First-principles data

## a-InGaZnO (In:Ga:Zn = 1:2:1), H atom (neighbours In at 1.76 Å (which has 5 O), Ga at 2.06 Å (4 O); nearest O at 2.41 and 2.58 Å) at an O vacancy holding two H (charge +2; as one H on metal and a hydroxyl; the missing O was bonded to 2 In, 1 Ga and 1 Zn; nearest metals Zn at 2.0 Å, Ga at 2.1 Å, In at 2.5 Å, In at 2.9 Å and Ga at 3.2 Å)
HSE06 on r2SCAN geometries results
remark: such values missed their lab check, which had only other elements; a learned potential made the glass
C_Q(²H): 0.048 MHz
quadrupolar asymmetry parameter ηQ: 0.41

## one Ru interstitial in carbon-doped oxide (SiCOH) with a methyl-to-Si ratio of 1/3, +1 charge state, average over supercells
r2SCAN results
remark: not checked against measurements; the glass is a bond-switching model
migration barrier over 10 Å from the lowest-energy site: 0.63 eV

## amorphous indium gallium oxide with an atomic In:Ga ratio of 3:1, O atom (bonded to 4 In; to 3 In without the defect; 2.56 Å from the defect) at an O vacancy holding two H (charge 0; as two H on metals; the missing O was bonded to 3 In; nearest metals In at 1.9 Å, In at 2.1 Å, In at 2.1 Å, In at 3.7 Å and In at 3.7 Å)
r2SCAN results
remark: not checked against measurements; a learned potential made the glass; with the core hole its sign may differ
O 1s binding energy shift in the initial-state approximation, relative to the O mean in the pristine film: 0.04 eV
initial-state ΔBE(O 1s) vs. the same atom without the defect: 0.07 eV

## N(CH3)3 on Co(0001)
detailed balance with unit sticking on optB88-vdW//rev-vdW-DF2 results
remark: the same calculation in rev-vdW-DF2 missed its lab check on binding energies
log10 of the rate constant for desorption in s⁻¹ at 200 °C: 6.0
log10 of the rate constant for desorption in s⁻¹ at 300 °C: 7.8
log10 of the rate constant for desorption in s⁻¹ at 400 °C: 9.1

## atomic Cu adsorbed on Al-terminated θ-CuAl2(001) precovered with 3.4 CH3CH(CH2)CH3 per nm², 1.46 nm² cell
RPBE//rev-vdW-DF2 results
remark: the same calculation in rev-vdW-DF2 missed its lab check on clean surfaces; the surface itself rearranges
formation energy, Cu(s) reference: -0.41 eV
change in adsorption energy relative to the clean surface (positive = weaker binding): -0.73 eV

## aluminum vacancy on a D022-structured Al3V surface with (101) orientation and an outermost Al layer, most stable termination, unreconstructed
RPBE results
remark: not checked against measurements; a lower form of the defect may exist; this ideal face wouldn't be stable in equilibrium
effective formation energy E_f,eff at T = 300 °C, referenced to the stoichiometric bulk: 0.33 eV

## TiN(111) with a full monolayer of O at the next-layer N lattice sites and 1/3 ML H bonded to O, bis(dimethylamino)dimethylsilane adsorbed, A = 0.93 nm², P = 10 Pa
transition-state theory on rev-vdW-DF2//r2SCAN+rVV10 results
remark: not checked against measurements
log10 θeq of the intact molecule at 250 °C, neglecting reactions: -4.7

## interstitial O in amorphous InGaZnO4, at a site where it rests at charge 0 as a peroxide ion, with O bonded to Ga at 1.88 Å, Zn at 1.98 Å, and O bonded to Zn at 2.02 Å, In at 2.45 Å
HSE06 results
remark: a learned potential made the glass; not checked against measurements, and a related check on crystals missed; one site in one model; includes a lasting rearrangement of the glass
(2−/0) CTL above the VBM: 1.39 eV

## interstitial O at the asymmetric 64° grain boundary (8 -9 1 12)/(3 2 -5 -18) in hcp Ru, site ranked 82 of 159 from the most stable by a learned potential, 0.8 solute atoms per nm²
r2SCAN + Landauer transport results
remark: this method missed its lab check on pure metals' clean boundaries
impurity-induced excess boundary resistance (resistance × area): 0.025 fΩ m²
AR: 0.716 fΩ m²
mean probability of electron backscattering into the (8 -9 1 12) grain for incidence from that grain: 54.4 %
mean probability of electron backscattering into the (3 2 -5 -18) grain for incidence from that grain: 56.2 %
Landauer conductance divided by cross-sectional area: 0.7719 ×10¹⁵ S/m²

## the gas-phase reaction GaMe2(NHEt) → GaMe2 + NHEt
r2SCAN-D4//PBE0-D3(BJ) results
remark: not checked against measurements
bond dissociation energy at 298 K (as an enthalpy): 338.1 kJ/mol

## Ga2O3 in the amorphous phase, Ga atom (bonded to 4 O at 1.85 to 1.90 Å) (the higher in coupling of 2 such), defect-free quenched configuration #2
LAK on r2SCAN geometries results
remark: such values missed their lab check; a learned potential made the glass; the sign means little, as η is near 1
⁷¹Ga quadrupolar coupling constant C_Q: 17.0 MHz

## a-HfO2 (6.7 OH/nm²), surface Hf atom (bonded to 6 O, and to N of the adsorbate; 1.4 Å below the adsorbate-free surface's top heavy atom) beside intact adsorbed Zr(NMe2)4, adsorbate coverage of 0.84 per nm²
r2SCAN on r2SCAN+rVV10 geometries results
remark: one small patch, and a learned potential made the glass; at best metastable, as a reacted form is lower; a bond of the surface opens
ground-state Bader charge of Hf: 2.65 e
Bader charge of Hf with the core hole (hole charge included): 2.78 e